First-principles data

Within GGA-PBEsol, aluminum-site beryllium in AlN (net charge -1 e) is found to have a distance between Be and its nearest N neighbour of 1.82 Å, a Be–N stretching force constant for the nearest N atom of 1.6 eV/Å², a Be–N distance (2nd to 4th nearest N atoms) of 1.84 Å and a k$_{stretch}$(Be–N) for the 2nd–4th closest N atoms to Be of 1.1 eV/Å². Within r²SCAN, silicon-site beryllium in beta-Si$_3$N$_4$ (net charge -2 e) is found to have a distance between Be and its nearest N neighbour of 1.73 Å, a Be–N stretching force constant for the nearest N atom of 3.8 eV/Å², a Be–N distance to the 2nd nearest N atom of 1.75 Å, a Be–N stretching force constant for the 2nd nearest N atom of 3.4 eV/Å², a beryllium–nitrogen separation for the 3rd to 4th closest neighbouring nitrogen atoms of 1.75 Å and a Be–N bond-stretching force constant k (3rd–4th closest N atoms) of 3.1 eV/Å². Within r²SCAN, Be on B's site in BN [F-43m] (charge -1) is found to have a separation between the beryllium atom and each of its 4 nearest nitrogen atoms of 1.65 Å and a force constant k of the Be–N stretch (4 nearest N atoms) of 8.8 eV/Å².